Calculated properties

GaAlN2 (gallium aluminum nitride) (P3m1), P3m1-ordered, unlike-pair fraction 17% / MACE-MPA-0 (machine-learned potential) / energy per atom referenced to the P3m1-ordered phase with 33% unlike pairs: -1.485 meV atom⁻¹
MgZnO2 (P3m1), P3m1 order with 50% unlike pairs / MACE-MPA-0 (machine-learned potential) / energy per atom referenced to the P3m1-ordered phase with 33% unlike pairs: -2.574 meV atom⁻¹